Computed values

At the RPBE on r2SCAN geometries level, Hf migration by the vacancy mechanism in RuSi (Pm-3m) (on Ru's site, paired with a vacancy of Ru, rich limits set by the pure elements or spontaneous vacancies, ignoring other compounds) (remark: the same calculation in r2SCAN missed its lab check; may not be converged with the cell's size; an upper bound; diffusion in real samples may be far faster) shows a Ru-rich activation energy for diffusion via equilibrium vacancies of 3.96 eV and a Si-rich activation energy for diffusion via equilibrium vacancies of 3.49 eV.